According to HISS, V_Si near the interface of Si0.75Ge0.25 grown pseudomorphically on Si(001) (2.1 Å into the Si0.75Ge0.25 from interface 1, site bonded to 4 Si) (remark: one site in one model; shallow levels aren't counted; a nearby site is lower; a lower state of another sort isn't counted) has a stable charge state at the VBM of Si0.75Ge0.25 of 1 e and an equilibrium charge state with EF at the conduction band edge of Si0.75Ge0.25 of -2 e. According to TASK, H at an interstitial site near the interface between HfO2/SiO2 and strained Si0.75Ge0.25(001) (in-plane lattice parameter of Si) (interface 4: Si0.75Ge0.25(001)/SiO2, lower Si0.75Ge0.25 face, 0.4 Å into Si0.75Ge0.25, coordination: 2 Si (q = +1), 1 Si (q = -1)) (remark: one site in one model; shallow levels aren't counted) has a stable charge state at the VBM of Si0.75Ge0.25 of 1 e and an equilibrium charge state with EF at the conduction band edge of Si0.75Ge0.25 of -1 e.